First-principles data

- InTlNa2F6 (R3), under +4.5% shear between [0001] and [11-20]: DFT (PBEsol) (remark: without LO-TO splitting) highest Γ-point phonon frequency 457 cm^-1